{"compound": "α-cristobalite SiO₂(101) surface with 4.9 F atoms per nm²", "system": "Ta atom (bonded to 5 Cl, and to F of the surface) of intact adsorbed TaCl5, 0.61 nm⁻² coverage", "method": "HSE06 ΔSCF on r2SCAN+rVV10 geometries", "remark": "not checked against measurements; less sure for a transition metal in a compound", "core-level Ta 4f7/2 binding-energy shift (relative to Ta bonded to 5 Cl in gaseous TaCl5) [eV]": -0.51}
{"compound": "bare W(110) surface", "system": "Ta atom (bonded to 5 N, and to 3 W of the surface) of intact adsorbed Ta(NMe2)5, 0.88 nm⁻² coverage", "method": "PBEsol ΔSCF on r2SCAN+rVV10 geometries", "remark": "not checked against measurements; partly dissociated, with a bond stretched by over 18%; at best metastable, as a reacted form is lower; less sure for a transition metal in a compound", "core-level Ta 4f7/2 binding-energy shift (relative to Ta bonded to 5 N in gaseous Ta(NMe2)5, after adding the adsorbate-free surface's work function) [eV]": -0.37}
{"compound": "bare, distorted (100) surface of cubic TaN", "system": "surface Ta atom (bonded to 5 N, and to Cl of the adsorbate; 0.6 Å below the adsorbate-free surface's top heavy atom) beside the adsorbed product of the step MoO2Cl2 → MoO2Cl* + Cl*, 0.65 nm⁻² coverage", "method": "PBEsol ΔSCF on r2SCAN+rVV10 geometries", "remark": "its lab check passed, but had no case like this; the thin slab distorts; the surface is metastable, as it has a lower form; the program warned about the relaxation's electronic state; the slab is probably too thin, so it may be 0.4 eV off; the product may have lower forms", "core-level Ta 4f7/2 binding-energy shift (relative to the substrate's own line) [eV]": 0.07}
{"compound": "NH₂/H-terminated AlN(101̄0) (one NH₂ on each top-layer Al, one H on each top-layer N)", "system": "Ta atom (in H7N3Ta; bonded to 3 N, and to 2 N of the surface) of the adsorbed product of the step N-H* + N-Ta(NH2)4* → (N)2Ta(NH2)3* + NH3 (earlier: TaCl5 binds at N-H and loses Cl as HCl, then NH3 replaces the grafted group's Cl with NH2, releasing HCl (four times)), 1.08 nm⁻² coverage", "method": "HSE06 ΔSCF on r2SCAN+rVV10 geometries", "remark": "not checked against measurements; one NH2 had gained or lost an atom beforehand, which the equation doesn't show; the product may have lower forms; less sure for a transition metal in a compound", "core-level Ta 4f7/2 binding-energy shift (relative to Ta bonded to 5 Cl in gaseous TaCl5) [eV]": -5.57}
{"compound": "pristine p(2×2)-reconstructed Si(100) with buckled dimers", "system": "Ta atom (bonded to 4 N, and to Si of the surface) of intact adsorbed Ta(NtBu)(NEt2)3, 0.42 nm⁻² coverage", "method": "HSE06 ΔSCF on r2SCAN+rVV10 geometries", "remark": "not checked against measurements; at best metastable, as a reacted form is lower; less sure, as electrons probably drifted into a level that the hole pulls down; less sure for a transition metal in a compound", "core-level Ta 4f7/2 binding-energy shift (relative to Ta bonded to 4 N in gaseous Ta(NtBu)(NEt2)3) [eV]": 0.74}